WMoO5 in Amm2, +1.2% biaxial strain in the (001) plane / r2SCAN / calculated electronic band gap 0.00 eV